First-principles data

r2SCAN predicts that the orthorhombic TaVSi (001) surface [Pnma, #62] (15.7 Å thick layer) has a mean distance to the nearest neighbour of 2.486 Å, a distance between the film's outermost nuclei of 14.14 Å and a shortest distance between two atoms of 2.422 Å.